Computed values

V_O–S complex near the a-SiO2/a-InGaZnO4 interface, model 2, 1.2 Å into the a-InGaZnO4 from interface 1 | HSE06 (remark: one site in one model; a metastable level; the glass itself may hold the carrier; includes a wider rearrangement of the stack; this method missed its lab check) | transition level above valence band of amorphous InGaZnO4 (+1/0) 0.64 eV
oxygen-vacancy–hydrogen complex near the interface of an amorphous Al2O3 film on amorphous InGaZnO4, 0.2 Å into the a-InGaZnO4 from interface 1 | HSE06 (remark: one site in one model; a metastable level; the passivant doesn't stay bonded at the defect; its depth differs with its charge; this method missed its lab check) | transition level above valence band of amorphous InGaZnO4 (+2/+1) 1.29 eV